DFT (PBE) predicts that the (100) surface of MnP-type PtGe (space group Pnma) (11.5 Å film) has an electron work function of 4.77 eV.

DFT (PBE) gives the (0001) surface of MoSn2 (space group P6222) (12.3 Å film) (remark: doubtful: it includes the strain energy of another functional's geometry) a surface energy per unit area of 0.93 J/m².